First-principles data

- AlCl3 (C2/m), sheet, 1 layer: PBE+D3(BJ) electron affinity 2.39 eV
- CoPt2Al2 (Imm2): DFT (PBE) density of states within about 0.2 eV of the Fermi level 0.653 states/eV per atom
- Ge7Si (R3): PBEsol+D3(BJ) (remark: doubtful) density of states within about 0.4 eV of the Fermi level 0.181 states/eV per atom
- ordered Al0.25Ga0.75P0.25As0.5Sb0.25 (No. 8): DFT (PBEsol) hole mass (harmonic mean over directions) 0.112 m_e, shear modulus (Hill average) 40.31 GPa, Young's modulus (Hill average) 100.9 GPa, highest zone-centre vibration of the computed cell 381.1 cm⁻¹, energy of mixing from Ga4PAs2Sb and Al4PAs2Sb in the Cm structure -6.298 meV/atom
- CdCl2-type CoCl2 (R-3m), sheet, 1 layer: rev-vdW-DF2 ionization potential 6.38 eV
- ordered Mg0.75Zn0.25O (No. 12), (010)-oriented surface, 4.5-Å-thick slab: PET-OMat-S (machine-learned potential) surface energy 2.01 J/m²
- fcc gold, (001)-oriented surface, 12.2-Å-thick slab: DFT (PBEsol) mean distance to the nearest neighbour 2.868 Å, distance between the film's outermost nuclei 10.12 Å, shortest distance between two atoms 2.861 Å
- copper aluminum ditelluride (No. 122), (110)-oriented surface, 6.4-Å-thick slab: WC ionization potential 4.77 eV